When cesium silver iodide (Cs$_{3}$Ag$_{2}$I) (P4/mmm) is calculated with GGA-PBEsol, the V/N is 42.5 Å³ per atom.